## Mo₂Pt (#155)
MACE-MPA-0 (machine-learned potential) results
remark: without LO-TO splitting
highest zone-center phonon frequency: 132 cm⁻¹